1. BaGaSiF (P4/nmm): PET-MAD-S 1.6 (machine-learned potential) (remark: without LO-TO splitting) maximum zone-center phonon frequency (no LO-TO splitting) 315 1/cm
2. In$_4$Al$_3$P$_6$Sb (R3m): PBEsol (remark: without LO-TO splitting) maximum zone-center phonon frequency (no LO-TO splitting) 443 1/cm
3. NaAgS (Cmme): SevenNet-0 (machine-learned potential) (remark: without LO-TO splitting) maximum zone-center phonon frequency (no LO-TO splitting) 290 1/cm
4. HfTi$_2$W$_2$N$_5$ (R3m): SevenNet-l3i5 (machine-learned potential) (remark: doubtful: it relaxed to a cell whose proportions differ from the given one's by over 8%; without LO-TO splitting) maximum zone-center phonon frequency (no LO-TO splitting) 602 1/cm
5. Al$_8$P$_5$Bi$_3$ (Amm2): PBEsol (remark: without LO-TO splitting) maximum zone-center phonon frequency (no LO-TO splitting) 415 1/cm
6. CeInOSe2 (P4/nmm): MACE-MPA-0 (machine-learned potential) (remark: without LO-TO splitting) maximum zone-center phonon frequency (no LO-TO splitting) 384 1/cm
7. YSc$_6$InN$_8$ (C2/m): SevenNet-0 (machine-learned potential) (remark: without LO-TO splitting) maximum zone-center phonon frequency (no LO-TO splitting) 600 1/cm
8. BaRhO$_6$I (P312): MACE-MPA-0 (machine-learned potential) (remark: without LO-TO splitting) maximum zone-center phonon frequency (no LO-TO splitting) 582 1/cm